Computed values

| Crystal | Space group | System | Functional | Remark | Result |
|---|---|---|---|---|---|
| monoclinic Ni5Ge | C2/m | (1 0 0) surface, 11.0 Å film | DFT-HSE06 | doubtful: the run may have ended in a false, metastable or unconverged electronic or spin state | magnetic moment per atom 0.52 μB per atom |
| tetragonal Ti3CoPd2 | P4/mmm | neutral palladium vacancy, 24-atom cell, from the pure elements | AM05 | doubtful: it includes the strain energy of another functional's geometry | defect formation enthalpy ΔH_f 2.79 eV |
| BaCa2LaNi | P4/mmm | neutral La-on-Ba antisite, 30-atom cell, from the pure elements | DFT (LDA) | doubtful: it includes the strain energy of another functional's geometry | defect formation enthalpy ΔH_f 0.76 eV |
| ZrIrAs | Imm2 | neutral As interstitial, 24-atom cell, from the pure elements | MACE-MPA-0 (machine-learned potential) | - | defect formation enthalpy ΔH_f 1.72 eV |
| post-perovskite calcium iridate | - | (1 1 0) surface, 9.0 Å film | GAM | doubtful | mean density of states in a window of roughly ±0.2 eV centred on E_F 0.493 states/eV per atom; maximum local spin moment 0.026 μB |
| monoclinic Rb2ZnAsH | P2_1/m | (1 0 0) surface, 13.4 Å film | DFT (LDA) | doubtful: it includes the strain energy of another functional's geometry | surface energy per unit area 0.17 J m⁻² |
| monoclinic Cd3HgZn2Se6 | Cm | neutral selenium vacancy (next to 2 Cd and 2 Zn), 36-atom cell, from the pure elements | DFT-r2SCAN | - | defect formation enthalpy ΔH_f 2.89 eV |
| orthorhombic Rb2Mn3S4 | Ibam | neutral oxygen interstitial, 36-atom cell | DFT-r2SCAN | not the ground state | net spin magnetisation per cell 60 μB; maximum local spin moment 4.413 μB |
| tetragonal Li2RaSnSe4 | I-42m | (1 0 0) surface, 3.6 Å film | DFT-HSE06 | - | valence band maximum below the vacuum level 6.24 eV |
| tetragonal Ti3Fe4Ga | P4/mmm | (1 1 0) surface, 4.1 Å film | PBEsol+DMFT | - | maximum dynamically screened moment of a d shell in the paramagnetic state 0.908 μB; maximum instantaneous local moment of a d shell 1.966 μB; mass enhancement m*/m 1.847 |
| monoclinic Y6AsBi4Sb | C2 | - | DFT-PBEsol | - | mean density of states in a window of roughly ±0.4 eV centred on E_F 0.182 states/eV per atom; excess enthalpy over a mechanical mixture of C2/m Y6AsSb5 and C2/m Y6AsBi5 1.701 meV/atom |
| monoclinic zirconia | P2_1/c | gold-for-zirconium substitution, 1 in 8 | DFT-r2SCAN | - | computed HOMO-LUMO gap 0.817 eV |
| orthorhombic Al5P2AsSb2 | Imm2 | (1 0 0) surface, 4.1 Å film | PET-OMAD-S (machine-learned potential) | - | surface energy per unit area 0.64 J m⁻² |
| monoclinic cadmium selenide (CdSe) | C2 | - | DFT-PBEsol | - | mean density of states in a window of roughly ±0.4 eV centred on E_F 0.046 states/eV per atom |
| cubic Rb2ReCl6 | Fm-3m | (1 1 1) surface, 5.7 Å film | DFT-HSE06 | not the ground state | valence band maximum below the vacuum level 6.55 eV |
| Y2CoZn | Fm-3m | - | DFT (LDA) | - | mean density of states in a window of roughly ±0.2 eV centred on E_F 0.745 states/eV per atom; average band velocity magnitude at E_F 4.211 10⁵ m/s |
| cubic CaZn | Pm-3m | (1 1 0) surface, 10.2 Å film | r²SCAN+rVV10 | - | computed energy gap 0.00 eV |
| monoclinic AlGa3NPAs2 | Cm | - | PET-MAD-S 1.6 (machine-learned potential) | - | modulus of rigidity (Hill average) 54.20 GPa; Young's modulus E in the Hill approximation 134.7 GPa; excess enthalpy over a mechanical mixture of I-42m Ga4NPAs2 and I-42m Al4NPAs2 0.140 meV/atom; Hill-averaged Poisson ratio 0.243; empirically estimated Vickers hardness 8.184 GPa; polycrystalline P-wave velocity 5.774 km s⁻¹ |
| tetragonal ZrIn2Al | I4/mmm | (1 0 0) surface, 8.2 Å film | DFT-HSE06 | - | workfunction 4.17 eV |
| trigonal ZrPtSe2Te2 | P3m1 | neutral antisite zirconium on the platinum sublattice (next to 3 Se and 3 Te), 36-atom cell | r²SCAN+rVV10 | - | mean density of states in a window of roughly ±0.4 eV centred on E_F 0.329 states/eV per atom |
| orthorhombic Rb2VCl3F | Immm | (1 0 0) surface, 4.2 Å film | r²SCAN+D3(BJ)-ATM | not the ground state | maximum local spin moment 2.281 μB |
| CdSnSiO5 | C2/c | In substituting for Si, 1 in 4 | HLE17 | - | net spin magnetisation per cell 0.997 μB; maximum local spin moment 0.259 μB |
| rhombohedral Ti2RhC | R-3m | sulfur-for-carbon substitution, 1 in 7 | DFT-HSE06 | - | substitutional energy -0.07 eV |
| MgHg5SeTe5 | P1 | neutral Hg vacancy (site 3 of 5), 36-atom cell | DFT-r2SCAN | - | mean outward NN displacement Δr around the defect -0.300 Å; largest displacement magnitude among host-lattice atoms 0.329 Å |